First-principles data

rev-vdW-DF2 gives the reaction Ti(N(CH3)2)2(Cp)* → Ti(N(CH3)2)2* + (Cp)* on N/Ti-terminated TiN(100) (remark: DFT didn't follow the whole path) a Ti-C bond length in the transition state (breaking bond) of 3.11 Å, an absolute value of the transition-state imaginary frequency, frozen slab of 81 cm⁻¹, a net atomic Bader charges summed over the adsorbate in the transition state of -0.50 e and an E_ZPE(TS) − E_ZPE(IS) of -0.12 eV.
rev-vdW-DF2 predicts that the Ti(C2H5)Cl3* + H* -> TiCl3* + C2H6* step on the Al-terminated Al3Ti(110) slab has a Ti-C bond length in the transition state (breaking bond) of 2.32 Å, a transition-state C–H distance for the bond being formed of 1.58 Å, an absolute value of the transition-state imaginary frequency, frozen slab of 749 cm⁻¹, a net atomic Bader charges summed over the adsorbate in the transition state of -1.64 e and an E_ZPE(TS) − E_ZPE(IS) of -0.02 eV.